First-principles data

Compound & Symmetry & System & Method & Remark & Result & measured \\
\hline
Ga₃Cu₃Rh & P6₃/m, hexagonal & - & PET-MAD-S 1.6 (machine-learned potential) & - & stiffness matrix element C44 55.80 GPa; Poisson's ratio νH in the Hill approximation 0.341; aggregate compressional wave velocity VP 4.477 km s⁻¹; vt (polycrystal) 2.199 km s⁻¹; Debye temperature from elastic wave velocities 312.0 K & - \\
kesterite Cu2ZnSnSe4 & I-4 & Y substituting for Sn, 1 in 4 & HSE & doubtful & calculated max. energy gap near EF 0.989 eV & undoped Cu2ZnSnSe4 (I-4): band gap 1.0 eV (direct) \\
ordered Mg₀.₇₅Cd₁.₂₅Si & P4̄3m, cubic & - & r²SCAN & - & electronic density of states near the Fermi level (within about 0.4 eV) 0.120 states/eV per atom; enthalpy of mixing ΔH_mix from the Fm3̄m end members Mg₂Si and Cd₂Si -20.73 meV per atom & - \\
AgCa₂SbS₄ & P2/m, monoclinic & - & HSE & - & atomic volume 22.4 Å^3/atom & - \\
Cu₂RhFe & I4̄m2, tetragonal & (100) face, 3.7 Å film & HSEsol & doubtful: it includes the strain energy of another functional's geometry & specific surface energy 2.01 J/m2 & - \\
Zr2CoSi & Pmc21 & - & HSE & - & electronic density of states near the Fermi level (within about 0.4 eV) 0.622 states/eV per atom & - \\
Cu₂Te₂O₅Cl₂ & P4̄, tetragonal & substitutional sulfur on the chlorine site (SCl), 25% S & r²SCAN & not the ground state & net spin magnetization integrated over the cell 3 Bohr magnetons; largest local magnetic moment (spin contribution) 0.657 Bohr magnetons & - \\
Sn₃La₄Sr₂O₂ & I4/mmm, tetragonal & (101) face, 4.8 Å film & r2SCAN+rVV10 & - & work function 2.29 eV & - \\
La6AgAuO12 & C2/m & - & GGA-PBEsol & - & median optical transition energy E_med 6.708 eV; enthalpy of mixing ΔH_mix from the P2/m end members La₃AgO₆ and La₃AuO₆ -0.088 meV per atom & - \\
In₂ScCu₃O₆ & C2/m, monoclinic & - & DD-RSH-CAM & - & calculated band gap Eg 3.22 eV & - \\
WSSe & Pnnm, orthorhombic & neutral sulfur vacancy (VS), 24-atom cell, from the pure elements & DFT-LDA & doubtful: it includes the strain energy of another functional's geometry & defect formation energy 4.03 eV & - \\
BaB2VO6 & R-3 & Be substituting for B, 1 in 8 & r²SCAN & - & unit-cell parameter a 5.016 Å; c-axis length 16.31 Å; average distance from the dopant site to its 3 nearest neighbors 1.515 Å; atomic volume change ΔΩ/Ω0 0.514 % & - \\
1T-PtS₂ & P3̄m1, trigonal & substitutional iron on the platinum site (FePt), 1 in 9 & PBEsol+SOC & doubtful: the moment doesn't fit the electron count, so bands are partly filled on this k-mesh & net spin magnetization integrated over the cell 1.444 Bohr magnetons; largest local magnetic moment (spin contribution) 1.201 Bohr magnetons; largest magnitude of the atomic orbital moment μL 0.079 Bohr magnetons & - \\
PbCa₄Te₅ & I4/mmm, tetragonal & (100) face, 4.5 Å film & DFT-LDA & doubtful: it includes the strain energy of another functional's geometry & specific surface energy 0.60 J/m2 & - \\
AuBa₂Te₂F₂ & P4̄m2, tetragonal & substitutional antimony on the tellurium site (SbTe), 1 in 8 & r²SCAN & - & electronic density of states near the Fermi level (within about 0.4 eV) 0.403 states/eV per atom & - \\
HfTi2Mo9 & Immm & - & r²SCAN & - & theoretical density 9.841 g cm⁻³; mean nearest-neighbour distance 2.696 Å; unit-cell parameter a 4.456 Å; unit cell dimension b 9.026 Å; c-axis length 9.547 Å; average nearest-neighbor distance around Ti (CN = 14) 2.924 Å & - \\